Calculated properties

With DFT (r2SCAN), we obtain for TaCu63 (Fm-3m) a net magnetic moment μ of 0.00 μ_B/atom.